Simulation summary

the reaction N2H4* → 2 NH2* on Ru(10-15) precovered with 2.2 tmm per nm² (1.35 nm² cell, tmm: trimethylenemethane) was studied in harmonic transition-state theory on RPBE//rev-vdW-DF2 (remark: the layer has a lower arrangement that the search missed; counts from the reactant's rearranged layer; the search may have missed a lower arrangement of the layer; any barrier to entering the layer is left out), where its log10 of the reaction probability per collision from the gas (300 °C, if the layer doesn't block it) equals -0.1.